Simulation summary

1. CaYGa in Pnma, #62: r2SCAN 4d-projected electron count per Y site in the occupied bands 2.1, DOS-weighted average of E − EF over occupied Y 4d states -1.66 eV, 4s-projected electron count per Ga site in the occupied bands 1.3, DOS-weighted average of E − EF over occupied Ga 4s states -6.16 eV, 4p-projected electron count per Ga site in the occupied bands 3.1, DOS-weighted average of E − EF over occupied Ga 4p states -1.52 eV
2. Sn₄GeTe₄Se in R3m, #160: r2SCAN+rVV10 5s-projected electron count per Te site in the occupied bands 1.8, band center ε_5s − E_VBM of occupied Te states -11.77 eV, 5p-projected electron count per Te site in the occupied bands 4.3, band center ε_5p − E_VBM of occupied Te states -3.30 eV, 4p-projected electron count per Se site in the occupied bands 4.4, band center ε_4p − E_VBM of occupied Se states -3.50 eV
3. KUBr₅ in C2/c, #15: r2SCAN+U 3p-projected electron count per K site in the occupied bands 6.0, band center ε_3p − E_VBM of occupied K states -12.56 eV, 6d-projected electron count per U site in the occupied bands 2.2, 5f-projected electron count per U site in the occupied bands 2.8, band center ε_5f − E_VBM of occupied U states -0.58 eV, 4p-projected electron count per Br site in the occupied bands 5.3
4. Na₂Mn₂CrO₆ in C2, #5: r2SCAN+U 3d-projected electron count per Mn site in the occupied bands 4.9, band center ε_3d − E_VBM of occupied Mn states -4.34 eV, 3d-projected electron count per Cr site in the occupied bands 4.1, band center ε_3d − E_VBM of occupied Cr states -2.50 eV, 2p-projected electron count per O site in the occupied bands 5.1, band center ε_2p − E_VBM of occupied O states -3.73 eV
5. Cu2AgAu9 in P4/mmm: r2SCAN 3d-projected electron count per Cu site in the occupied bands 9.8, DOS-weighted average of E − EF over occupied Cu 3d states -2.28 eV, 4d-projected electron count per Ag site in the occupied bands 9.9, DOS-weighted average of E − EF over occupied Ag 4d states -4.59 eV, 5d-projected electron count per Au site in the occupied bands 9.8, DOS-weighted average of E − EF over occupied Au 5d states -4.53 eV
6. Sc₂Rh₅BeB₂ in P4/mbm, #127: r2SCAN 3d-projected electron count per Sc site in the occupied bands 1.7, DOS-weighted average of E − EF over occupied Sc 3d states -2.93 eV, 4d-projected electron count per Rh site in the occupied bands 8.2, DOS-weighted average of E − EF over occupied Rh 4d states -3.17 eV, 2p-projected electron count per B site in the occupied bands 2.4, DOS-weighted average of E − EF over occupied B 2p states -4.57 eV
7. Np6PuO12 in P-1: r2SCAN+U 5f-projected electron count per Pu site in the occupied bands 5.2, DOS-weighted average of E − EF over occupied Pu 5f states -0.84 eV, 2p-projected electron count per O site in the occupied bands 4.7, DOS-weighted average of E − EF over occupied O 2p states -4.51 eV
8. Li₅Ce₃S₈ in R3̄m, #166: r2SCAN 5d-projected electron count per Ce site in the occupied bands 2.1, 4f-projected electron count per Ce site in the occupied bands 1.0, DOS-weighted average of E − EF over occupied Ce 4f states -1.26 eV, 3p-projected electron count per S site in the occupied bands 4.8, DOS-weighted average of E − EF over occupied S 3p states -2.47 eV
9. Zr₃NiC in Cmcm, #63: r2SCAN 4d-projected electron count per Zr site in the occupied bands 3.0, DOS-weighted average of E − EF over occupied Zr 4d states -1.96 eV, 3d-projected electron count per Ni site in the occupied bands 8.8, DOS-weighted average of E − EF over occupied Ni 3d states -2.18 eV, 2p-projected electron count per C site in the occupied bands 3.3, DOS-weighted average of E − EF over occupied C 2p states -2.86 eV
10. CsCuNpSe3 in Cmcm: r2SCAN+rVV10 5p-projected electron count per Cs site in the occupied bands 6.0, band center ε_5p − E_VBM of occupied Cs states -8.21 eV, 3d-projected electron count per Cu site in the occupied bands 9.7, band center ε_3d − E_VBM of occupied Cu states -1.76 eV, 6d-projected electron count per Np site in the occupied bands 2.4, 5f-projected electron count per Np site in the occupied bands 4.0
11. Cs₃Sc₂NpSe₆ in C2/m, #12: r2SCAN+rVV10 4p-projected electron count per Se site in the occupied bands 4.9, band center ε_4p − E_VBM of occupied Se states -2.67 eV
12. La₂Au₃In in Fmmm, #69: r2SCAN 5s-projected electron count per In site in the occupied bands 1.3, DOS-weighted average of E − EF over occupied In 5s states -5.75 eV, 5p-projected electron count per In site in the occupied bands 2.3, DOS-weighted average of E − EF over occupied In 5p states -2.20 eV